We ran hybrid DFT (HSE06) on TaMoRu4Pt2 (I4/mmm) and found that its second-order elastic constant C$_{33}$ is 494.2 GPa, its second-order elastic constant C$_{44}$ is 265.6 GPa, its Poisson's ratio (Voigt–Reuss–Hill average) is 0.239, its polycrystalline P-wave velocity is 6.225 km/s, its S-wave velocity of the polycrystalline material is 3.645 km/s and its elastic Debye temperature θ$_{D}$ is 495.5 K.
When Cd$_{2}$In$_{3}$AlO$_{8}$ (R$\bar{3}$m) is calculated with DFT-PBEsol, the second-order elastic constant C$_{33}$ is 222.5 GPa, the second-order elastic constant C$_{44}$ is 47.88 GPa, the Poisson's ratio (Voigt–Reuss–Hill average) is 0.342, the polycrystalline P-wave velocity is 5.704 km/s, the S-wave velocity of the polycrystalline material is 2.795 km/s and the elastic Debye temperature θ$_{D}$ is 397.8 K.
When Y$_{2}$AgAuTe (P$\bar{6}$m2) is calculated with DFT-PBEsol, the second-order elastic constant C$_{33}$ is 86.21 GPa, the second-order elastic constant C$_{44}$ is 7.47 GPa, the Poisson's ratio (Voigt–Reuss–Hill average) is 0.429, the polycrystalline P-wave velocity is 3.330 km/s, the S-wave velocity of the polycrystalline material is 1.173 km/s and the elastic Debye temperature θ$_{D}$ is 134.6 K.
We ran DFT-PBEsol on Zr4B2TeSe (P-6m2) and found that its second-order elastic constant C$_{33}$ is 258.7 GPa, its second-order elastic constant C$_{44}$ is 120.8 GPa, its Poisson's ratio (Voigt–Reuss–Hill average) is 0.226, its polycrystalline P-wave velocity is 6.084 km/s, its S-wave velocity of the polycrystalline material is 3.622 km/s and its elastic Debye temperature θ$_{D}$ is 456.8 K.
When Ag2CuSbTe4 (I-42m) is calculated with DFT-PBEsol, the second-order elastic constant C$_{33}$ is 60.59 GPa, the second-order elastic constant C$_{44}$ is 18.17 GPa, the Poisson's ratio (Voigt–Reuss–Hill average) is 0.400, the polycrystalline P-wave velocity is 3.231 km/s, the S-wave velocity of the polycrystalline material is 1.317 km/s and the elastic Debye temperature θ$_{D}$ is 142.4 K.
When B$_{7}$P$_{2}$As$_{3}$Sb$_{2}$ (R3m) is calculated with DFT-PBEsol, the second-order elastic constant C$_{33}$ is 329.1 GPa, the second-order elastic constant C$_{44}$ is 105.5 GPa, the Poisson's ratio (Voigt–Reuss–Hill average) is 0.161, the H$_{V}$ (empirical estimate) is 17.67 GPa, the polycrystalline P-wave velocity is 7.551 km/s and the S-wave velocity of the polycrystalline material is 4.801 km/s.
We ran hybrid DFT (HSE06) on MgZnSe2 (R-3m) and found that its second-order elastic constant C$_{33}$ is 135.5 GPa, its second-order elastic constant C$_{44}$ is 29.89 GPa, its Poisson's ratio (Voigt–Reuss–Hill average) is 0.301, its polycrystalline P-wave velocity is 4.721 km/s, its S-wave velocity of the polycrystalline material is 2.519 km/s and its elastic Debye temperature θ$_{D}$ is 310.1 K.
When RbAlSi (P6$_{3}$/mmc) is calculated with DFT (LDA), the second-order elastic constant C$_{33}$ is 48.73 GPa, the second-order elastic constant C$_{44}$ is 14.13 GPa, the Poisson's ratio (Voigt–Reuss–Hill average) is 0.224, the polycrystalline P-wave velocity is 5.048 km/s, the S-wave velocity of the polycrystalline material is 3.010 km/s and the elastic Debye temperature θ$_{D}$ is 324.3 K.
When Nb$_{3}$RuMo$_{4}$ (P4/mmm) is calculated with hybrid DFT (HSE06), the second-order elastic constant C$_{33}$ is 407.7 GPa, the second-order elastic constant C$_{44}$ is 64.48 GPa, the Poisson's ratio (Voigt–Reuss–Hill average) is 0.358, the polycrystalline P-wave velocity is 5.986 km/s, the S-wave velocity of the polycrystalline material is 2.817 km/s and the elastic Debye temperature θ$_{D}$ is 374.8 K.
When Co$_{2}$NbSi$_{3}$ (P$\bar{4}$m2) is calculated with hybrid DFT (HSE06), the second-order elastic constant C$_{33}$ is 337.2 GPa, the second-order elastic constant C$_{44}$ is 92.64 GPa, the Poisson's ratio (Voigt–Reuss–Hill average) is 0.305, the polycrystalline P-wave velocity is 7.273 km/s, the S-wave velocity of the polycrystalline material is 3.850 km/s and the elastic Debye temperature θ$_{D}$ is 535.9 K.
When Ag$_{2}$HgSiS$_{4}$ (I$\bar{4}$2m) is calculated with DFT-PBEsol, the second-order elastic constant C$_{33}$ is 85.27 GPa, the second-order elastic constant C$_{44}$ is 22.94 GPa, the Poisson's ratio (Voigt–Reuss–Hill average) is 0.379, the polycrystalline P-wave velocity is 4.104 km/s, the S-wave velocity of the polycrystalline material is 1.813 km/s and the elastic Debye temperature θ$_{D}$ is 218.5 K.
We ran hybrid DFT (HSE06) on TaSiP (P4/nmm) and found that its second-order elastic constant C$_{33}$ is 466.8 GPa, its second-order elastic constant C$_{44}$ is 111.5 GPa, its Poisson's ratio (Voigt–Reuss–Hill average) is 0.218, its polycrystalline P-wave velocity is 6.467 km/s, its S-wave velocity of the polycrystalline material is 3.883 km/s and its elastic Debye temperature θ$_{D}$ is 519.0 K.